{"compound": "amorphous InGaZnO4", "system": "O atom (bonded to 1 In, 1 Ga and 2 Zn; to 1 In, 1 Ga and 1 Zn without the defect; 2.37 Å from the defect) at an O vacancy holding one H (charge +1; as H on metal; the missing O was bonded to 1 Ga and 2 Zn; nearest metals Zn at 1.9 Å, Zn at 2.1 Å, Ga at 2.1 Å, Zn at 2.8 Å and In at 3.3 Å)", "method": "r²SCAN", "remark": "such values missed their lab check; a learned potential made the glass; includes a lasting rearrangement of the glass", "C_Q(¹⁷O) [MHz]": -2.39, "EFG asymmetry parameter η": 0.69}